Computed values

PET-MAD-S 1.6 (machine-learned potential) run on Ba3HfSn2O9 in P-3m1 finished: G_VRH = 103.9 GPa, Young's modulus (Voigt–Reuss–Hill average) = 255.5 GPa, C11 = 293.7 GPa, C12 = 86.85 GPa, C13 = 91.33 GPa, C33 = 289.1 GPa
SevenNet-0 (machine-learned potential) run on PdS2F in C2221 finished: cell volume per atom = 16.3 Å³/atom
PBEsol run on rhombohedral FrKF₂ in #166 (remark: without LO-TO splitting) finished: highest-frequency Γ mode without LO–TO splitting = 238 cm⁻¹
MACE-MPA-0 (machine-learned potential) run on rhombohedral MgHf₂C in #160 (remark: without LO-TO splitting) finished: highest-frequency Γ mode without LO–TO splitting = 419 cm⁻¹